DFT results

At the DFT (r2SCAN) level, S on C's site next to a vacancy of C in 4H-SiC (P63mc) (4H polytype, charge 0, C1 symmetry, atom: the defect's S, with 4 Si as neighbours) (remark: the structure may be metastable in r2SCAN) shows a largest wavenumber from the one-atom partial Hessian (rest of the lattice frozen) of 421 1/cm, a single-atom vibrational frequency along the axis of intermediate stiffness with all other atoms frozen of 407 1/cm and a lowest vibrational wavenumber from the single-atom partial Hessian (all other atoms frozen) of 319 1/cm.